ZnGaInO4 in P2/m, selenium-for-oxygen substitution (Se_{O}), ordered-cation model, O site with local environment Ga×2, Zn×2, mean 2.03 Å, N↑ − N↓ equivalent to 0 μB at q = +2 and 1 μB at q = +1 by r²SCAN (remark: one charge is never the lowest (negative U); one vibration describes it poorly; such values missed their lab check) => effective vibrational energy ħΩ of the charge +2 state along the +2/+1 configuration coordinate 29 meV, effective vibrational energy ħΩ of the charge +1 state along the +2/+1 configuration coordinate 19 meV